Simulation summary

| compound | system | functional | remark | result |
|---|---|---|---|---|
| InSb (F-43m) with Se on 3.12% of the Sb sites (4.5×10²⁰ cm⁻³) | periodic array of neutral dopants, at the undoped r2SCAN+rVV10 lattice, no spin-orbit coupling | HSE06 on r2SCAN geometries | this method missed its lab check; the Fermi level is uncertain; the sampled k-points may miss some valleys | Fermi level relative to the valence band maximum 1.266 eV; blue shift of the absorption edge 1.016 eV |
| Zn-site-doped ZnTe (F-43m) with 2.8×10²⁰ Al atoms per cm³ (1.56% of that sublattice) | periodic array of neutral dopants, at the undoped r2SCAN+rVV10 lattice, no spin-orbit coupling | LAK on r2SCAN geometries | the same calculation in HSE06 missed its lab check; the sampled k-points may miss some valleys | Fermi level relative to the valence band maximum 2.511 eV; blue shift of the absorption edge 0.416 eV; electron conductivity effective mass 0.235 m0; plasma energy E$_p$ without background dielectric screening 1.28 eV |
| InGaZnO4 (R3m) with V on 11.1% of the Zn sites (1.4×10²¹ cm⁻³) | crystal with Ga and Zn in separate layers, periodic array of neutral dopants, at the undoped r2SCAN lattice, no spin-orbit coupling | DFT-r2SCAN | the same calculation in HSE06 missed its lab check | Fermi level relative to the valence band maximum 3.235 eV; blue shift of the absorption edge 1.494 eV; electron conductivity effective mass 0.475 m0; plasma energy E$_p$ without background dielectric screening 1.99 eV |
| α-Ga$_2$O$_3$ (R-3c) doped with Zr on 3.12% of the Ga sites (1.3×10²¹ cm⁻³) | periodic array of neutral dopants, at the undoped r2SCAN lattice, no spin-orbit coupling | HSE06 on r2SCAN geometries | this method missed its lab check | Fermi level relative to the valence band maximum 5.908 eV; electron conductivity effective mass 0.427 m0; plasma energy E$_p$ without background dielectric screening 2.04 eV |
| Sb-doped anatase TiO$_2$ (I41/amd) with 6.25% of the Ti sites substituted (1.8×10²¹ cm⁻³) | periodic array of neutral dopants, at the undoped r2SCAN lattice, no spin-orbit coupling | HSE06 on r2SCAN geometries | this method missed its lab check; the Fermi level is uncertain | Fermi level relative to the valence band maximum 4.230 eV |
| Sn-substituted BAs (F-43m, B-site dopant fraction 6.25%, dopant concentration 2.3×10²¹ cm⁻³) | periodic array of neutral dopants, at the undoped r2SCAN lattice, no spin-orbit coupling | TASK on r2SCAN geometries | the same calculation in HSE06 missed its lab check; the Fermi level is uncertain | Fermi level relative to the valence band maximum 1.779 eV |
| F-doped Zn$_2$SnO$_4$ (P$_{4122}$), 3.12% F_O, 1.5×10²¹ cm⁻³ | periodic array of neutral dopants, site beside 3 Zn and 1 Sn, at the undoped r2SCAN lattice, site symmetry 1, no spin-orbit coupling | HSE06 on r2SCAN geometries | this method missed its lab check; another form is close in energy, and other methods may prefer it | Fermi level relative to the valence band maximum 4.421 eV; blue shift of the absorption edge 1.194 eV; electron conductivity effective mass 0.448 m0; plasma energy E$_p$ without background dielectric screening 2.18 eV |
| cubic SrTiO$_3$ (Pm-3m) doped with Sb on 12.5% of the Ti sites (2.1×10²¹ cm⁻³) | periodic array of neutral dopants, at the undoped r2SCAN lattice, no spin-orbit coupling | HSE06 on r2SCAN geometries | this method missed its lab check; forms that distort the whole host were lower; the Fermi level is uncertain | Fermi level relative to the valence band maximum 3.982 eV |